DFT results

La₂Ta₂C₃ (C2/m), (001) face by DFT-r2SCAN => surface energy γ 1.2 J/m2
Sr₂SnO₃ (P2₁/c) by DFT-HSE06 => calculated band gap 2.8 eV
CuPSe (Pnma) by HSEsol => calculated band gap 0.0 eV
LaZr₂VO₈ (I4̄2m), (001) face by DFT-r2SCAN => surface energy γ 0.7 J/m2